Simulation summary

Task: estimate the PBE result for the Ag-Pt compound AgPt₃ [Pm-3m] (with the lattice vectors of CuPt₃).
Answer: mean distance to the nearest neighbour 2.754 Å and mean distance from the Ag site to its 12 nearest neighbours 2.754 Å

Task: estimate the PBEsol result for the Ti-Ru-Al compound Ti₇Ru₃Al₄ [P4mm] (remark: doubtful: it includes the strain energy of another functional's geometry).
Answer: formation energy -0.48 eV per atom